DFT results

Q: What does r2SCAN+SOC give for the (0001) facet of Mg₃YCu₃ intermetallic [P6₃/m] (10.9 Å film)?
A: The density of states within about 0.2 eV of the Fermi energy is 0.507 states/eV per atom.

Task: estimate the r2SCAN result for the (110) facet of RhAg₈ intermetallic [I4/mmm] (12.0 Å film).
Answer: density of states within about 0.2 eV of the Fermi energy 0.374 states/eV per atom